First-principles data

Task: estimate the HLE16 result for K2PtSe2 in Immm, #71.
Answer: calculated Eg 1.31 eV

Task: estimate the AM05 result for Hg3ZnSe2Te2 in Pmm2, #25.
Answer: calculated Eg 0.00 eV